First-principles data

substrate-free MoS2 monolayer with sulfur vacancies on 1/16 of its top-face S sites and adsorbed Cl2, molecularly adsorbed at 0.72 per nm²; r2SCAN+rVV10 (remark: at best metastable, as a reacted form is lower in r2SCAN+rVV10); shortest nonbonded Cl···S distance between adsorbate Cl and surface S 2.80 Å; largest change in chlorine-chlorine bond length on adsorption 0.043 Å